First-principles data

| Compound | Space group | System | Functional | Result |
|---|---|---|---|---|
| MgZn4S2O3 | Cm | - | GGA-PBEsol | formation energy per atom -1.35 eV atom⁻¹ |
| rhombohedral NbTi2ZrN4 | R3m, #160 | (11-20) surface plane, 7.7 Å thick film | GGA-PBEsol | work function φ 3.19 eV |